Computed values

[r²SCAN+rVV10] free-standing HfO2 slab (parent phase: tetragonal P42/nmc, orientation: (112), cation layers: 8), indexed on a 3.6 × 3.6 × 5.2 Å cell, with 3 HF taken up on each face per 36 Å² cell (remark: not checked against measurements; it may have no barrier to the lower form; only metastable): effective coordination number in cation layer 1 (counted from the surface, mean of both faces) = 6.5, effective coordination number in cation layer 2 (counted from the surface, mean of both faces) = 6.0, effective coordination number in cation layer 3 (counted from the surface, mean of both faces) = 6.4, effective coordination number in cation layer 4 (counted from the surface, mean of both faces) = 6.35
[r²SCAN+rVV10] a free-standing (001) film of 6 cation layers cut from monoclinic (P21/c) ZrO2, with 2 H2O taken up on each face per 27 Å² cell (remark: not checked against measurements): effective coordination number in cation layer 1 (counted from the surface, mean of both faces) = 6.6, effective coordination number in cation layer 2 (counted from the surface, mean of both faces) = 6.7, effective coordination number in cation layer 3 (counted from the surface, mean of both faces) = 6.7
[r²SCAN+rVV10] free-standing Hf0.5Zr0.5O2 slab (parent phase: tetragonal P42/nmc, orientation: (101), cation layers: 5), indexed on a 3.6 × 3.6 × 5.2 Å cell, Hf and Zr in alternate planes, with 3 NH3 taken up on each face per 45 Å² cell (remark: not checked against measurements; it may have no barrier to the lower form; some molecules are loosely bound and turn easily; sensitive to the arrangement of H; only metastable): effective coordination number in cation layer 1 (counted from the face with the higher vacuum level) = 6.3, effective coordination number in cation layer 2 (counted from the face with the higher vacuum level) = 6.4, effective coordination number in cation layer 3 (counted from the face with the higher vacuum level) = 6.4, effective coordination number in cation layer 4 (counted from the face with the higher vacuum level) = 6.4, effective coordination number in cation layer 5 (counted from the face with the higher vacuum level) = 6.4
[r²SCAN+rVV10] β-Ga2O3 film (C2/m phase, (001) orientation, free-standing, 6 cation layers), indexed on a 12.2 × 3.0 × 5.8 Å cell, 2×1 cell, with 4 H2O taken up on each face per 37 Å² cell (remark: not checked against measurements): effective coordination number in cation layer 1 (counted from the surface, mean of both faces) = 4.9, effective coordination number in cation layer 2 (counted from the surface, mean of both faces) = 4.9, effective coordination number in cation layer 3 (counted from the surface, mean of both faces) = 4.9